DFT results

LuSi (Cmcm), off-center O on Si's site by r²SCAN (remark: another form has nearly the same energy) → defect relaxation volume (192-site supercell) 2.1 Å³, distance from the point-defect atom to the closest lutetium atom 2.06 Å, off-center displacement of the O defect atom 1.20 Å, QTAIM charge of the O defect atom -1.41 e
short-circuited NiSi₂/o-ZrO₂/NiSi₂ heterostructure (polar Pca2_1 phase, Si-terminated electrodes, all layers (111)-oriented), 6 cation planes thick, fluorite-type NiSi2 strained to fit the film, abrupt single-domain model, polarization counted from cubic fluorite, planes counted from the interface that the polarization points away from by r²SCAN+rVV10 (remark: not checked against measurements; the electrode is strained by up to 5.6%) → LDOS at EF (cation plane 1) 0.054 per eV per cation, LDOS at EF (cation plane 2) 0.0044 per eV per cation, LDOS at EF (cation plane 3) 0.00029 per eV per cation, LDOS at EF (cation plane 4) 0.00022 per eV per cation, LDOS at EF (cation plane 5) 0.0041 per eV per cation, LDOS at EF (cation plane 6) 0.060 per eV per cation